When V2Ag3Sb4 [P63/mmc] is calculated with r2SCAN meta-GGA, the E<sub>form</sub> is -0.06 eV/atom.
We ran r2SCAN+rVV10 on La1 Se3 Sr2 [C2/m] and found that its E<sub>form</sub> is -2.30 eV/atom.
When Cu2 Hf1 Pd9 [P4/mmm] is calculated with r2SCAN meta-GGA, the E<sub>form</sub> is -0.34 eV/atom.
When NbCo2 (Fd-3m) is measured, the formation enthalpy is -13.7 kcal/mol, or -0.198 eV/atom (298 K). We ran r2SCAN meta-GGA on C14 NbCo<sub>2</sub> [P6<sub>3</sub>/mmc] and found that its E<sub>form</sub> is -0.07 eV/atom.
When Ba1 Ca2 La1 Te4 [P2/m] is calculated with r2SCAN+rVV10, the E<sub>form</sub> is -1.90 eV/atom.
We ran r2SCAN+rVV10 on Gd1 I2 La1 O2 [P4mm] and found that its E<sub>form</sub> is -3.04 eV/atom.
When Ac1 Cu1 O3 Rb1 [C2/m] is calculated with r2SCAN+U, the E<sub>form</sub> is -2.19 eV/atom.
When Sc6RhAs2 [P-62m] is calculated with r2SCAN meta-GGA, the E<sub>form</sub> is -0.97 eV/atom.
When Br8 Cs1 Hg1 Pb2 [P-1] is calculated with r2SCAN+rVV10, the E<sub>form</sub> is -0.98 eV/atom.
When Ti3RuS6 [R-3] is calculated with r2SCAN meta-GGA, the E<sub>form</sub> is -1.39 eV/atom.
We ran r2SCAN meta-GGA on F5 K2 Sb1 [Cmcm] and found that its E<sub>form</sub> is -2.83 eV/atom.
When Ge6 Rh4 Sc1 [I-42m] is calculated with r2SCAN meta-GGA, the E<sub>form</sub> is -0.54 eV/atom.
When TlCaCo2Br8 [P-1] is calculated with r2SCAN+U+rVV10, the E<sub>form</sub> is -0.98 eV/atom.
When As1 Nb2 Ti1 [I-4] is calculated with r2SCAN meta-GGA, the E<sub>form</sub> is -0.58 eV/atom.
We ran r2SCAN meta-GGA on F1 In1 O1 [P4<sub>1</sub>2<sub>1</sub>2] and found that its E<sub>form</sub> is -2.25 eV/atom.
When N2 Sb1 Se2 [C2/m] is calculated with r2SCAN+rVV10, the E<sub>form</sub> is -0.11 eV/atom.
When C3 Ge3 Mo4 V2 [C2/c] is calculated with r2SCAN meta-GGA, the E<sub>form</sub> is -0.23 eV/atom.
When Cm(CO<sub>3</sub>)<sub>2</sub> [Cc] is calculated with r2SCAN meta-GGA, the E<sub>form</sub> is -1.95 eV/atom.
When Al1 Hf2 Mo1 [P4/mmm] is calculated with r2SCAN meta-GGA, the E<sub>form</sub> is -0.32 eV/atom.
We ran r2SCAN meta-GGA on Ag2 Au2 Sr7 [Imm2] and found that its E<sub>form</sub> is -0.40 eV/atom.
When IrGa2Al [Cmcm] is calculated with r2SCAN meta-GGA, the E<sub>form</sub> is -0.47 eV/atom.
We ran r2SCAN+U on Cs1 F6 Fe1 Sc1 [C2] and found that its E<sub>form</sub> is -3.42 eV/atom.
We ran r2SCAN meta-GGA on B3 Ba5 H1 O9 [C222<sub>1</sub>] and found that its E<sub>form</sub> is -2.85 eV/atom.
We ran r2SCAN meta-GGA on Cu1 Pd2 W1 [P4/mmm] and found that its E<sub>form</sub> is -0.03 eV/atom.